First-principles data

Task: estimate the PBEsol, with independent particles result for Li<sub>2</sub>BaPb<sub>3</sub> (space group P6/mmm, No. 191) (gap: HSE06, wavelength: 248, period: 100, width: 30, height: 150).
Answer: film refractive index at 248 nm 0.97 and extinction coefficient κ of the film at a wavelength of 248 nm 2.32

Task: estimate the DFT-r2SCAN result for Sc5P3 (space group P63/mcm).
Answer: cell volume per atom 18 A^3/atom

Task: estimate the G0W0@r²SCAN, with spin-orbit coupling where it matters, averaged at 300 K, over all directions result for KMgBO3 (space group P213).
Answer: avg. m<sub>h</sub>* at the G0W0 level 5.83 m0

Q: What does DFT-r2SCAN give for La<sub>2</sub>Pt<sub>3</sub>Si (space group P2<sub>1</sub>/m, No. 11)?
A: The total magnetic moment per atom is 0.0 Bohr magnetons per atom.

Task: estimate the r²SCAN+rVV10 result for BaPd<sub>2</sub>Sn (space group Pmmn, No. 59).
Answer: E<sub>f</sub> -0.7 eV atom⁻¹

Task: estimate the r²SCAN+rVV10 result for La5RhGa2 (space group I4/mcm).
Answer: volumetric mass density 6.90 g/cm³, decomposition energy ΔE<sub>d</sub> (compound minus competing phases) 95 meV per atom, crystal binding energy relative to isolated atoms 4.63 eV atom⁻¹ and DOS at the Fermi level 0.94 per eV per atom

Q: What does DFT-PBEsol give for Sc3Au4Ga7 (space group C2/m)?
A: The E<sub>f</sub> is -0.6 eV atom⁻¹.

Task: estimate the DFT-r2SCAN result for Ac<sub>3</sub>S<sub>4</sub> (space group Cmmm, No. 65).
Answer: cell volume per atom 33 A^3/atom

Task: estimate the r²SCAN+U result for stoiberite (Cu<sub>5</sub>V<sub>2</sub>O<sub>10</sub>).
Answer: E<sub>f</sub> -1.4 eV atom⁻¹

Q: What does DFT-r2SCAN give for Cr<sub>5</sub>Se<sub>6</sub>S<sub>2</sub> (space group P-3m1, No. 164)?
A: The volumetric mass density is 5.13 g/cm³, the decomposition energy ΔE<sub>d</sub> (compound minus competing phases) is 41 meV per atom, the crystal binding energy relative to isolated atoms is 3.78 eV atom⁻¹ and the DOS at the Fermi level is 0.28 per eV per atom.

As measured, Mg2SiO4 (Pnma) has a formation enthalpy of -3.177 eV/atom (forsterite, 298 K).
Task: estimate the DFT-r2SCAN result for forsterite (magnesium orthosilicate) (space group Pnma, No. 62).
Answer: E<sub>f</sub> -3.1 eV atom⁻¹

Q: What does r²SCAN+rVV10 give for Cu2Ga2Te3Se (space group C2)?
A: The modulus of rigidity is 29 GPa and the E is 75 GPa.

Q: What does DFT-PBEsol give for ScFe4Ga4Al4 (space group I4/mmm)?
A: The mean spin polarisation of the phonon-limited current is 31 %, the maximum spin polarization of the phonon-limited current over all directions is 60 %, the absolute value of the average spin polarisation of the phonon-limited current is 31 % and the phonon-limited resistivity along the most conductive direction at 300 K is 18.91 μΩ-cm.

Task: estimate the DFT-r2SCAN result for Ti<sub>3</sub>Bi (space group Cmcm, No. 63).
Answer: cell volume per atom 19 A^3/atom

Q: What does r²SCAN+U give for Cr<sub>2</sub>SnTeO<sub>8</sub> (space group Cmmm, No. 65)?
A: The largest local moment is 2.42 μB, the magnetic polarization J is 0.00 T and the energetic preference for ferromagnetism over the lowest-lying alternative ordering is -7 meV per magnetic atom.

Task: estimate the AMSET without the carriers' screening of phonons (r²SCAN's bands fitted to HSE06's, with spin-orbit coupling) result for Al2Te2Se (space group Cc) (temperature: 600, bands: hse06, carriers: electrons, doping: 19).
Answer: S (AMSET, n<sub>e</sub> = 10¹⁹ cm⁻³, T = 600 K) -504 μV K⁻¹, maximum n-type power factor at 600 K (AMSET) 29.3 μW/(cm K²), AMSET power factor at 600 K and optimal electron doping along the most favourable axis 41.6 μW/(cm K²), n-type power factor anisotropy at 600 K (AMSET, best-axis peak over worst-axis value at the same doping) 3.5 and maximum figure of merit zT under electron doping at 600 K using an assumed lattice thermal conductivity 1.06